Computed values

r2SCAN+rVV10 predicts that one Ne atom in standard-density a-SiO2 network prepared by the bond-switch technique (at one cell's bottleneck, in a ring of 7 Si and 7 O atoms, centred 2.41 Å from the nearest atom of the undisturbed glass, closest contact Ne to O 2.49 Å, at the transition state) (remark: the glass is a bond-switching model) has a neon partial charge from Bader analysis of -0.02 e, a largest atomic displacement u_max (glass atoms only) of 0.11 Å and an E_strain (glass) of 0.03 eV.

r2SCAN+rVV10 gives one Ne atom in non-crystalline HfO2 (at one cell's lowest site, centred 2.07 Å from the nearest atom of the undisturbed glass, closest contact Ne to O 2.30 Å, at rest) (remark: a learned potential made the glass) a neon partial charge from Bader analysis of -0.05 e, a largest atomic displacement u_max (glass atoms only) of 0.23 Å and an E_strain (glass) of 0.18 eV.